## ordered Hf$_{0.5}$Ti$_{0.5}$SSe (C2/m), free-standing 2D crystal, 2 layers
r2SCAN+D3(BJ) results
ionization potential: 5.84 eV

## ordered Cd$_{0.4}$Hg$_{0.6}$Se$_{0.4}$Te$_{0.1}$S$_{0.5}$ (Pm)
Stillinger-Weber (force field) results
bulk modulus K: 58 GPa

## Ga$_3$RuZr$_2$ (P6$_3$/mmc), (10$\bar{1}$0) slab, 9.0 Å film
r2SCAN results
D(E) averaged from about 0.2 eV below to about 0.2 eV above E$_F$: 0.798 states/eV per atom

## YRuSn2 (Cmcm), (001) surface, 7.4 Å film
MS0 results
calculated band gap: 0.00 eV

## Sn$_2$BaF$_5$I (Pmma), Cl on the F site (Cl$_{F}$) (site 3 of 3), 1 in 20
SevenNet-l3i5 (machine-learned potential) results
ΔE$_{sub}$: 2.21 eV

## B$_2$CS (I$\bar{4}$2d), (110) slab, 10.2 Å film
r2SCAN+rVV10 results
E$_{surf}$: 1.94 J/m²

## TaZrCrC$_3$ (Imm2)
PBEsol results
D(E) averaged from about 0.4 eV below to about 0.4 eV above E$_F$: 0.468 states/eV per atom
spin polarisation in the vicinity of the Fermi level: 37.49 %
largest local spin magnetic moment μ$_{spin}$: 1.766 μB

## NiMo$_2$ (I4/mcm), (101) slab, 7.4 Å film
r2SCAN results
electron work function: 4.56 eV